Ir6CrSc (P4/mmm, #123) was studied in mTASK, where its D(E) averaged from about 0.2 eV below to about 0.2 eV above EF equals 0.559 states/eV per atom.
Within WC, SnMgP2O8 (C2/m, #12) (remark: doubtful: it includes the strain energy of another functional's geometry) is found to have an enthalpy of formation of -2.16 eV/atom.